First-principles data

Q: What does r²SCAN give for a Ga atom (bonded to 3 O and 1 H; to 4 O without the defect; 1.85 Å from the defect) at an O vacancy holding two H (charge 0; as two H on metals; the missing O was bonded to 2 Ga and 1 Zn; nearest metals Ga at 1.7 Å, Ga at 1.9 Å, Zn at 3.4 Å, In at 3.9 Å and Ga at 4.1 Å) in amorphous InGaZnO4 of low density (5.24 g/cm³) (remark: not checked against measurements; a learned potential made the glass; with the core hole its sign may differ)?
A: The Ga 1s BE shift (initial state only) vs. mean Ga BE of the defect-free film is 0.59 eV and the ΔE_B(Ga 1s, initial state) with respect to the same site in the defect-free cell is 0.73 eV.